Relaxed structures from a DFT study of a free-standing (-111) film of 8 cation layers cut from monoclinic (P21/c) ZrO2; with 4 × (O replaced by 2 F) on each face per 44 Å² cell

They can include metastable forms, forms that only their symmetry keeps from distorting, and reference structures, such as a clean host or a free molecule. Many lattices were held, and may come from another functional. Learned potentials proposed many of the starting structures, and made any amorphous part.

A film (16 F, 56 O and 32 Zr atoms), relaxed in r2SCAN+rVV10:
104
Lattice="6.7597 0 0 3.2553 6.5656 0 0 0 41.3" pbc="T T F"
F 3.866 4.322 6.995
F 4.695 1.208 7.775
F 1.874 1.71 7.899
F 5.712 5.693 8.272
F 8.46 4.482 8.445
F 5.668 3.369 8.77
Zr 3.791 4.596 8.836
O 3.437 6.556 9.182
Zr 5.505 1.343 9.508
Zr 2.123 0.829 9.564
F 3.482 2.605 9.665
Zr 7.04 4.522 9.945
O 7.346 6.534 10.076
O 7.42 2.327 10.259
O 5.139 5.208 10.545
F 2.368 4.58 10.801
O 5.223 1.979 11.515
O 2.349 1.116 11.862
O 7 4.286 12.07
Zr 7.163 2.042 12.386
O 3.413 6.548 12.486
Zr 5.396 5.666 12.629
Zr 8.896 5.03 12.919
O 4.077 4.115 13.003
Zr 3.897 2.061 13.059
O 7.368 6.432 13.425
O 1.901 2.985 13.615
O 5.852 2.151 13.997
O 5.159 6.131 14.659
O 9.116 5.294 15.03
O 3.643 1.856 15.245
Zr 7.117 6.218 15.572
O 6.927 4.168 15.657
Zr 2.132 3.257 15.827
Zr 5.618 2.608 15.981
O 7.59 1.714 16.172
Zr 3.871 6.236 16.252
O 4.109 4.028 16.567
O 5.39 0.583 16.77
O 5.827 6.315 17.161
O 1.915 3.739 17.82
O 5.862 2.897 18.203
O 3.635 6.024 18.413
Zr 3.881 3.814 18.726
O 3.663 1.769 18.816
Zr 5.632 0.877 18.987
Zr 2.359 0.213 19.157
O 7.584 5.884 19.319
Zr 7.371 3.839 19.409
O 0.854 1.63 19.732
O 5.388 4.756 19.936
O 2.579 3.915 20.318
O 5.415 1.342 20.982
O 2.607 0.5 21.364
O 7.14 3.627 21.568
Zr 7.382 1.418 21.891
O 3.665 5.939 21.982
Zr 5.635 5.043 22.143
Zr 2.362 4.38 22.313
O 4.331 3.487 22.484
Zr 4.114 1.442 22.574
O 7.614 5.798 22.888
O 2.132 2.359 23.097
O 6.079 1.518 23.48
O 5.422 5.507 24.139
O 2.604 4.674 24.531
O 3.885 1.229 24.733
Zr 7.378 5.586 25.048
O 7.163 3.542 25.129
Zr 2.375 2.649 25.319
Zr 5.861 1.999 25.473
O 1.066 1.088 25.643
Zr 4.132 5.604 25.729
O 4.35 3.4 26.055
O 8.892 6.528 26.27
O 6.089 5.691 26.641
O 2.14 3.105 27.303
O 6.092 2.27 27.685
O 3.88 5.39 27.875
Zr 4.095 3.194 28.241
O 3.916 1.141 28.298
Zr 5.856 0.225 28.382
Zr 5.851 6.156 28.671
O 7.835 5.273 28.815
Zr 7.588 3.213 28.914
O 0.992 0.97 29.231
O 5.644 4.14 29.438
O 2.769 3.277 29.785
F 5.624 0.676 30.499
O 2.853 0.048 30.755
O 7.331 2.928 31.041
O 3.901 5.288 31.224
Zr 0.951 0.734 31.355
F 4.51 2.651 31.635
Zr 5.869 4.426 31.735
Zr 2.487 3.913 31.792
O 7.81 5.265 32.118
Zr 4.201 0.659 32.464
F 2.324 1.886 32.53
F 6.291 0.774 32.855
F 5.535 6.128 33.027
F 6.118 3.545 33.401
F 3.296 4.048 33.525
F 4.125 0.932 34.305

A film (16 F, 56 O and 32 Zr atoms), relaxed in r2SCAN+rVV10:
104
Lattice="6.7597 0 0 3.2553 6.5656 0 0 0 41.4" pbc="T T F"
F 3.907 4.348 7.006
F 4.729 1.223 7.799
F 1.915 1.728 7.92
F 5.756 5.708 8.293
F 8.5 4.496 8.463
F 5.707 3.385 8.789
Zr 3.831 4.613 8.85
O 0.222 0.007 9.194
Zr 5.545 1.358 9.528
Zr 2.164 0.846 9.584
F 3.522 2.622 9.683
Zr 7.08 4.538 9.964
O 7.386 6.549 10.098
O 7.46 2.342 10.279
O 5.178 5.225 10.563
F 2.407 4.598 10.818
O 5.262 1.996 11.534
O 2.389 1.133 11.881
O 7.039 4.302 12.088
Zr 7.204 2.059 12.406
O 3.453 6.565 12.503
Zr 5.436 5.683 12.647
Zr 8.935 5.047 12.937
O 4.116 4.132 13.02
Zr 3.937 2.079 13.079
O 7.407 6.448 13.444
O 1.94 3.002 13.634
O 5.891 2.168 14.016
O 5.198 6.148 14.677
O 9.155 5.31 15.049
O 3.682 1.873 15.264
Zr 7.156 6.235 15.59
O 6.966 4.185 15.675
Zr 2.171 3.274 15.847
Zr 5.657 2.625 16
O 0.869 1.731 16.191
Zr 3.91 6.252 16.271
O 4.147 4.045 16.586
O 5.428 0.6 16.788
O 5.865 6.331 17.179
O 1.952 3.758 17.839
O 5.899 2.915 18.222
O 3.673 6.042 18.432
Zr 3.917 3.833 18.746
O 3.7 1.787 18.833
Zr 5.67 0.895 19.004
Zr 2.397 0.231 19.176
O 7.621 5.903 19.338
Zr 7.408 3.858 19.428
O 0.892 1.649 19.751
O 5.424 4.775 19.956
O 2.616 3.934 20.338
O 5.452 1.361 20.999
O 2.644 0.519 21.382
O 7.176 3.647 21.587
Zr 7.42 1.438 21.907
O 3.702 5.959 22
Zr 5.672 5.063 22.165
Zr 2.398 4.402 22.332
O 4.367 3.508 22.504
Zr 4.15 1.462 22.591
O 7.651 5.818 22.91
O 2.168 2.381 23.113
O 6.116 1.539 23.495
O 5.458 5.525 24.161
O 2.641 4.695 24.551
O 3.923 1.25 24.751
Zr 7.413 5.608 25.074
O 7.2 3.564 25.155
Zr 2.413 2.671 25.33
Zr 5.902 2.012 25.488
O 1.103 1.108 25.644
Zr 4.166 5.63 25.752
O 4.394 3.421 26.076
O 8.926 6.55 26.296
O 6.122 5.719 26.666
O 2.182 3.11 27.315
O 6.144 2.266 27.704
O 3.916 5.432 27.9
Zr 4.14 3.205 28.241
Zr 5.902 0.248 28.43
O 3.956 1.159 28.358
Zr 5.889 6.165 28.703
O 7.873 5.285 28.806
Zr 7.627 3.243 28.923
O 1.058 1.003 29.321
O 5.658 4.144 29.417
O 2.82 3.315 29.788
F 5.633 0.672 30.535
O 6.205 6.429 30.816
O 7.364 3.102 31.044
O 3.921 5.299 31.297
Zr 0.995 0.756 31.434
F 4.593 2.71 31.622
Zr 5.836 4.461 31.746
Zr 2.545 3.796 31.805
F 7.936 5.313 32.323
O 2.404 1.857 32.392
Zr 4.14 0.796 32.541
F 6.28 0.872 32.862
F 5.642 6.084 33.118
F 6.266 3.597 33.398
F 3.381 4.056 33.53
F 4.182 0.943 34.394

A film (16 F, 56 O and 32 Zr atoms), relaxed in r2SCAN+rVV10:
104
Lattice="6.7597 0 0 3.2553 6.5656 0 0 0 41.1" pbc="T T F"
F 3.855 4.338 6.982
F 4.681 1.224 7.764
F 1.863 1.726 7.885
F 5.7 5.708 8.259
F 8.45 4.496 8.436
F 5.658 3.384 8.759
Zr 3.782 4.611 8.825
O 0.172 0.005 9.168
Zr 2.114 0.844 9.549
Zr 5.495 1.357 9.496
F 3.471 2.62 9.653
Zr 7.03 4.536 9.935
O 7.336 6.548 10.062
O 7.411 2.341 10.248
O 5.129 5.222 10.533
F 2.358 4.597 10.791
O 5.213 1.99 11.503
O 2.339 1.128 11.85
O 6.99 4.299 12.058
Zr 7.154 2.055 12.374
O 3.403 6.561 12.479
Zr 5.386 5.679 12.618
Zr 8.886 5.041 12.909
Zr 3.887 2.074 13.048
O 4.066 4.126 12.988
O 7.358 6.443 13.416
O 1.89 2.997 13.604
O 5.841 2.168 13.985
O 5.15 6.136 14.649
O 9.106 5.302 15.02
O 3.633 1.865 15.234
Zr 7.107 6.227 15.561
O 6.918 4.178 15.653
Zr 2.122 3.265 15.818
Zr 5.608 2.617 15.97
O 7.578 1.721 16.156
Zr 3.861 6.243 16.242
O 4.099 4.035 16.56
O 5.379 0.591 16.759
O 5.816 6.328 17.15
O 1.905 3.738 17.813
O 5.852 2.901 18.195
O 3.624 6.03 18.402
Zr 3.869 3.819 18.719
O 3.653 1.775 18.814
Zr 5.621 0.883 18.976
Zr 2.35 0.214 19.147
O 7.572 5.887 19.3
Zr 7.359 3.845 19.402
O 0.846 1.634 19.724
O 5.376 4.761 19.928
O 2.566 3.927 20.31
O 5.406 1.332 20.973
O 2.598 0.498 21.357
O 7.129 3.63 21.56
Zr 7.377 1.419 21.874
O 3.656 5.941 21.985
Zr 5.622 5.044 22.148
Zr 2.352 4.379 22.308
O 4.318 3.482 22.463
Zr 4.1 1.441 22.564
O 7.607 5.796 22.893
O 2.119 2.359 23.09
O 6.071 1.529 23.461
O 5.407 5.488 24.141
O 2.605 4.655 24.529
O 3.875 1.233 24.722
Zr 7.375 5.583 25.053
O 7.168 3.536 25.17
Zr 2.366 2.649 25.319
Zr 5.867 1.955 25.446
O 1.067 1.083 25.605
Zr 4.106 5.619 25.739
O 4.368 3.392 26.047
O 8.888 6.526 26.246
O 6.072 5.703 26.629
O 2.183 3.058 27.338
O 6.101 2.257 27.661
O 3.871 5.368 27.895
Zr 4.181 3.176 28.129
O 3.927 1.152 28.331
Zr 5.853 0.223 28.541
Zr 5.858 6.143 28.655
O 7.842 5.204 28.779
Zr 7.537 3.175 28.891
O 1.086 1 29.183
O 5.628 4.095 29.396
F 2.833 3.271 29.794
O 5.706 0.651 30.517
O 6.115 6.506 30.712
O 7.426 2.984 30.992
Zr 0.893 0.68 31.343
O 3.901 5.193 31.272
F 4.497 2.724 31.608
Zr 5.904 4.431 31.715
Zr 2.504 3.913 31.977
O 7.833 5.24 32.205
Zr 4.292 0.662 32.291
F 2.369 1.844 32.41
F 6.378 0.768 32.92
F 5.524 6.113 32.98
F 6.108 3.527 33.376
F 3.132 3.994 33.747
F 4.186 1.07 34.118
